Calculated properties

r²SCAN+rVV10 predicts that trifluoroacetylacetone (enol) adsorbed on bare cubic TaN(100), distorted (coverage 0.65 per nm², intact) (remark: the thin slab distorts; the surface is metastable, as it has a lower form) has a distortion energy of the surface on adsorption of 0.79 eV, an adsorbate deformation energy of 2.86 eV, an interaction energy of the deformed adsorbate and surface of -7.66 eV and a nonlocal vdW term of the adsorption energy of -0.75 eV.